Computed values

Q: What does DFT (r2SCAN) give for interstitial B at the Σ7 (321)[-111] symmetric tilt grain boundary in CsCl-type RuAl (1 solute atom per 1.00 nm²) (remark: not checked against measurements)?
A: The lowest segregation energy relative to an interstitial site in bulk RuAl (negative = favored) is -1.48 eV.